{"formula": "Ni₃Au₄", "sg": "I4/mmm", "case": "Ga dopant on an Au site (13-fold site), 1 of 20 replaced", "xc": "r2SCAN", "remark": "doubtful", "spin polarization around the Fermi energy [%]": -7.75}
{"formula": "NaCl-type gadolinium phosphide(001) surface", "case": "d_slab = 11.3 Å", "xc": "LDA", "remark": "doubtful", "spin polarization around the Fermi energy [%]": 32.42}
{"formula": "CaMnSb₂(100) surface", "sg": "P4/nmm", "case": "d_slab = 4.3 Å", "xc": "mBEEF", "remark": "not the ground state; doubtful", "spin polarization around the Fermi energy [%]": -31.93}
{"formula": "Fe3Te8", "sg": "R-3", "case": "Ni substituting for Fe, 1 in 9", "xc": "optPBE-vdW", "remark": "doubtful", "spin polarization around the Fermi energy [%]": -38.65}
{"formula": "CrCo₄Ga₃", "sg": "P4/mmm", "xc": "v2-sregTM", "remark": "doubtful: the average over energy may be far from the value at the Fermi level itself, and can even change the other way", "spin polarization around the Fermi energy [%]": 52.70}
{"formula": "Pd₄Cu₃Ga₂", "case": "(10-10)-oriented film, film thickness ~7 Å, plane indexed on the ordered lattice, Mn replacing the outermost Cu atoms", "xc": "HISS", "remark": "doubtful", "spin polarization around the Fermi energy [%]": 4.82}
{"formula": "ScHfRuCo", "sg": "F-43m", "case": "Ni dopant on a Co site, 1 of 8 replaced", "xc": "r2SCAN", "spin polarization around the Fermi energy [%]": 26.62, "highest spin moment of any atom [μB]": 1.210}
{"formula": "RhPtNi₂(100) surface", "sg": "I-4m2", "case": "d_slab = 3.6 Å", "xc": "r2SCAN", "remark": "doubtful", "spin polarization around the Fermi energy [%]": -56.21}